At the HSE level, a P-on-Si substitution in low quartz (SiO2) (with the pure elements as reservoirs) (remark: not checked against measurements) shows a formation energy with Fermi level in mid gap of 2.71 eV, a most stable charge with Fermi level in mid gap of 1 e, a formation energy with Fermi level at valence band top (charge +1) of -1.20 eV and a formation energy with Fermi level at valence band top (charge -1) of 10.56 eV. At the HSE06-D3(BJ)//r2SCAN+rVV10 level, the reaction N-H* + SiH2Cl2 → N-SiHCl2* + H2 (first ligand exchange) on (0001) surface of β-Si3N4 covered with NH2 (6.0 nm⁻²) and NH (6.0 nm⁻²) (1.50 nm² cell) (remark: r2SCAN+rVV10 missed its lab check on barriers; other bonds change too) shows an activation barrier (from the adsorbed state) of 1.18 eV, a transition-state energy (relative to the separated reactants) of 0.52 eV, a reverse barrier (from the adsorbed products) of 1.69 eV and an overall barrier (largest rise from any state to a later one, desorption included) of 1.18 eV. According to DD-PBE0 + transition-state theory with r2SCAN prefactors, hydrogen interstitial in a-InGaZnO4 (168-atom sample no. 1) (remark: a learned potential made the glass; the activation energy is too high, to judge by measurements; the highest saddle's energy is only estimated) has an activation energy of the defect's diffusivity (charge +1, 100 to 400 °C) of 1.41 eV and a log10 of the diffusivity's Arrhenius prefactor in cm²/s (charge +1, 100 to 400 °C) of 0.1. According to r2SCAN+rVV10, the etch step (*Si)2(*SiH)SiH + HF(g) + NH3(g) → (*Si)2(*SiH)SiF + H2(g) + NH3(g) (HF replacing H, with NH3 as the proton's relay) on (2×1)-reconstructed Si(100) carrying one H on every dimer atom (1.18 nm² cell) has a zero-point correction to the co-adsorption energy of both molecules before reaction of 0.16 eV and a zero-point correction to the reaction energy (from the separated reactants to the separated products) of -0.12 eV. At the RPBE//r2SCAN+rVV10 level, the reaction O-Hf(NEtMe)3* + O3 → O-Hf(NEtMe)2(NMeCHMe-OOOH)* (oxidant's insertion; following O-H* + Hf(NEtMe)4 → O-Hf(NEtMe)3* + HNEtMe; the grafted Hf is bonded to two O of the surface) on hydroxylated monoclinic HfO2(-111), with 2.3 terminal OH and 2.3 bridging OH per nm² (1.31 nm² cell) (remark: not checked against measurements; a barrierless path may exist; a higher saddle may lie on the way; a lower path may exist; a spin crossing wasn't calculated; one determinant describes ozone poorly) shows an activation barrier (from an intermediate) of 0.85 eV, a transition-state energy (relative to the separated reactants) of -0.06 eV and a reverse barrier of 1.41 eV. At the r2SCAN ΔSCF on r2SCAN+rVV10 geometries level, a surface Ru atom (bonded to 9 Ru, and to 2 C and Ru of the adsorbate; level with the adsorbate-free surface's top heavy atom) beside reacted tricarbonyl(1,3-cyclohexadiene)ruthenium (split into C8H8O2Ru (on Ru) and CO (on Ru)) on clean Ru(0001) (coverage 0.99 per nm²) (remark: its lab check passed, but had no case like this; other products may be lower) shows a core-level Ru 3d5/2 binding energy (from the Fermi level, calibrated to one measured line) of 279.81 eV, a core-level Ru 3d5/2 binding-energy shift (relative to the substrate's own line) of -0.18 eV, an initial-state part of the Ru 3d5/2 shift (relative to the substrate's own line) of -0.21 eV and a final-state (screening) part of the Ru 3d5/2 shift (relative to the substrate's own line) of 0.03 eV. At the harmonic transition-state theory on rev-vdW-DF2 level, the reaction cyclo[CH2CH2CHCHCH]* → CpH* + H* on Al-terminated Al3Ta(110) (remark: this method missed its lab check on barriers) shows a log10 of the forward rate constant in s⁻¹ (200 °C) of 1.9, a log10 of the forward rate constant in s⁻¹ (300 °C) of 3.9, a log10 of the forward rate constant in s⁻¹ (400 °C) of 5.3 and a log10 of the backward rate constant in s⁻¹ (300 °C, per site at unit coverages) of 9.8. According to GGA-PBEsol, Y/F co-substituted polar orthorhombic HfO2, Y at 12.5% of the cation sublattice and F at 6.25% of the anion sublattice (stress-free, one quasi-random Hf28Y4O60F4 cell, single domain, axis 1 the long one and 3 along the polarization as counted from fluorite) (remark: not checked against measurements) has a piezoelectric constant d33 of -1.8 pm/V, a piezoelectric constant d31 of -1.6 pm/V, a piezoelectric constant d32 of -1.8 pm/V, a piezoelectric constant d15 of -1.6 pm/V, a piezoelectric constant d24 of 7.7 pm/V and a piezoelectric constant d33,f of a clamped film (along c) of -2.94 pm/V. At the harmonic transition-state theory on r2SCAN+rVV10//rev-vdW-DF2 level, the reaction CHCHCH* → C2H2* + CH* on Si-terminated MnP-type RhSi(011) (axes b < a < c) (remark: the same calculation in rev-vdW-DF2 missed its lab check on barriers) shows a log10 of the forward rate constant in s⁻¹ (200 °C) of -10.0, a log10 of the forward rate constant in s⁻¹ (300 °C) of -6.0, a log10 of the forward rate constant in s⁻¹ (400 °C) of -3.2 and a log10 of the backward rate constant in s⁻¹ (300 °C, per site at unit coverages) of 3.9. At the GGA-PBEsol level, randomly distributed Mo vacancies in cubic Mo3Si (Pm-3n, No. 223) (12.0 per 100 lattice sites, or 16% of the Mo sites) shows a density of states at the Fermi level of 0.62 states/(eV atom). At the rev-vdW-DF2 level, the band of the antisymmetric Hf-Cl stretch of Cl bonded to Hf (2 modes per cell) at the reacting site after the step Si-H* + HfCl4 → Si-HfCl3* + HCl on H:Si0.5Ge0.5(100)-2×1 with both atoms of every dimer singly H-terminated (1.2 nm² cell) (remark: one random arrangement of the alloy; the product may have lower forms) shows a mean length of the stretching bonds of 2.314 Å. At the LAK on r2SCAN geometries level, 3C-SiC (F-43m) with Te on 1.56% of the Si sites (7.6×10²⁰ cm⁻³) (periodic array of neutral dopants, at the undoped r2SCAN lattice, no spin-orbit coupling) (remark: not checked against measurements) shows a Fermi level above the conduction band edge of 0.588 eV. At the rev-vdW-DF2 level, Al(CH3)F2 adsorbed on Mo(111) shows a zero-point energy change on adsorption of 0 eV, a net Bader charge on the adsorbate of -0.42 e, a work function change on adsorption (one adsorbate per 1.2 nm²) of 0.01 eV and a highest harmonic wavenumber of the adsorbate of 2949 cm-1. At the r²SCAN level, Zr2Ni2In (P4/mbm) (r2SCAN structure) shows a product ρλ of resistivity and mean free path (constant mean free path, along a) of 29.3 ×10⁻¹⁶ Ω m², a product ρλ of resistivity and mean free path (constant mean free path, along c) of 7.98 ×10⁻¹⁶ Ω m² and a product ρλ of resistivity and mean free path (constant mean free path, from the conductivity's mean over directions) of 15.5 ×10⁻¹⁶ Ω m².